DFT results

1. Na₂TlPS₄ (100) surface in I-42m, 10.6 Å thick: r²SCAN+rVV10 surface energy 0.40 J/m2
2. nickel bismuth telluride (NiBiTe) in Pmn2₁, point defect Co(Ni), substitution level 1/8: MACE-MPA-0 (machine-learned potential) substitution energy 0.26 eV
3. MgZnBiSbN₄ in Pc: r²SCAN volume 14.8 Å³/atom
4. Ga-Al-Bi compound GaAlBi₂ in R3m, point defect Hᵢ⁰, 28-atom simulation cell, with respect to the elemental phases: r²SCAN (remark: doubtful) formation energy 1.22 eV
5. Sc-Co-Cu compound Sc₄CoCu₃ in P4/mmm, (110) facet, 6.7 Å thick: HSE06 net magnetic moment 0.10 μB/atom
6. Mg-Sc-Co compound MgSc₂Co in P4/mmm, (110) facet, 6.6 Å thick: PBEsol calculated band gap 0.00 eV
7. calcium tin telluride (CaSn₂Te₃) in Immm, (100) facet, 11.2 Å thick: HSE06 (remark: doubtful) surface energy 0.38 J/m2
8. Mo-Pt-Ni compound MoPt₄Ni₃ in C2/m: r²SCAN lattice constant a 5.406 Å, lattice constant b 5.418 Å, lattice constant c 7.936 Å